At the DFT-PBEsol level, Ga grain boundary diffusion along the Σ9 (221)[1$\bar{1}$0] symmetric tilt boundary in fcc Au (remark: the same calculation in r2SCAN missed its lab check) shows a segregation energy from the Au lattice interior, most stable bulk site as reference (negative = stable segregation) of -0.34 eV.